Computed values

HgZn₃Te₄ in I-42m, No. 121 / r2SCAN+rVV10 / density: 6.36 g/cm³ / energy above competing phases: 5 meV/atom / cohesive energy: 2.41 eV/atom
Mg₂Ti₃O₈ in P6₃mc, No. 186 / r2SCAN+rVV10 / density: 3.79 g/cm³ / energy above competing phases: 52 meV/atom / cohesive energy: 6.43 eV/atom
CuMg₃₀MnO₃₂ in P4/mmm, No. 123 / r2SCAN+U / density: 3.77 g/cm³ / energy above competing phases: 17 meV/atom
Cu₂InBSe₄ in I-4, No. 82 / DFT-r2SCAN / density: 5.74 g/cm³ / energy above competing phases: 51 meV/atom / cohesive energy: 3.66 eV/atom